Computed values

We ran PBEsol on P-doped Σ3 (112)[1-10] symmetric tilt grain boundary of fcc Ir (one solute atom per 0.72 nm²) (remark: the same calculation in r2SCAN missed its lab check) and found that its energy change on moving the solute from a substitutional site in bulk Ir to the most stable segregation site is -1.23 eV.